Simulation summary

When scheelite-type CaSeO4 is calculated with HSE06+BSE, the lowest direct exciton binding energy is 1.477 eV, the lowest bright exciton energy is 4.372 eV and the n_BSE(589 nm) is 1.883.